Simulation summary

We ran DFT (PBE) on SnScY [I4/mmm] and found that its elastic stiffness coefficient c$_{33}$ is 149.6 GPa and its elastic stiffness coefficient c$_{44}$ is 32.84 GPa. When SnS$_2$ [Fd$\bar{3}$m] (+2% [110] uniaxial strain) is calculated with PET-MAD-S 1.6 (machine-learned potential), the atomic volume is 23.8 Å3/atom.